1. RuO2 [P42/mnm]: DFT (PBEsol) density of electronic states g(E) within roughly 0.2 eV on either side of the Fermi level 0.563 states/eV per atom
2. tetragonal AgAl2Co [P4/mmm], +2% [001] uniaxial strain, lateral dimensions fixed: r2SCAN meta-GGA density of electronic states g(E) within roughly 0.2 eV on either side of the Fermi level 0.232 states/eV per atom, Fermi velocity averaged over the Fermi surface 8.569 10⁵ m/s, spin polarization P close to the Fermi level 20.07 %, maximum spin magnetic moment on a single atom 0.763 μB
3. NbC [P63/mmc]: r2SCAN meta-GGA density of electronic states g(E) within roughly 0.2 eV on either side of the Fermi level 0.413 states/eV per atom, Fermi velocity averaged over the Fermi surface 4.490 10⁵ m/s
4. AgBiO3 [R-3], on the lattice of NaBiO3: PBE+D3 (remark: doubtful) density of electronic states g(E) within roughly 0.2 eV on either side of the Fermi level 0.207 states/eV per atom